At the DFT (r2SCAN) level, Cd₁₅RhO₈Te₈ (C2) shows a heat of formation of -0.72 eV per atom.